Computed values

Crystal  Symmetry  System  Theory  Result
Ca2HfZrO6  P4/mmm  -  PBE  electron effective mass m* 0.53 mₑ
GaBNP  P3m1  -  rev-vdW-DF2  cell volume per atom 13.3 Å3/atom
ordered Ta0.5Nb0.5P  No. 187  -  LDA  electronic density of states near the Fermi level (within about 0.2 eV) 0.179 states/eV per atom; average band velocity magnitude at EF 3.599 10⁵ m/s
ordered InP0.25As0.75  No. 160  uniaxial strain ε = +2.4% along [11-20]  MACE-MPA-0 (machine-learned potential)  strain energy per atom 3.072 meV per atom; uniaxial stress (tension positive) 1.411 GPa